Computed values

We ran PBEsol on a (110) film of Pt8Pd (about 12 Å thick ({100} on the underlying cubic axes), with Ir for the outermost Pt) and found that its work function is 5.8 eV.
When a (010)-oriented surface of Mn2La3N5 in Immm, no. 71 (slab thickness = 7.5 Å) is calculated with PBEsol (remark: not the ground state), the work function is 3.0 eV.
When a sheet of TiSn2TaS8 in P2/m (1 layer) is calculated with r2SCAN+D3(BJ)-ATM (remark: doubtful), the work function is 5.8 eV.
When the (100) surface of Ta4FeCo in I422 (12.1 Å film) is calculated with vdW-DF2, the work function is 4.0 eV.
We ran r²SCAN on a (10-11)-oriented surface of Sn2Mn3 in R-3m, no. 166 (slab thickness = 8.9 Å) (remark: not the ground state; doubtful) and found that its work function is 4.4 eV.
We ran HSE06 on a (100)-oriented surface of MnCr2V in I4/mmm, no. 139 (slab thickness = 10.0 Å) and found that its work function is 5.0 eV.
When the (110) surface of MgTiZn2 in Fm-3m (8.9 Å film) is calculated with HSE06, the work function is 4.3 eV.
When the (110) surface of Y5PdIn4 in P4/mmm (9.9 Å film) is calculated with HISS, the work function is 3.4 eV.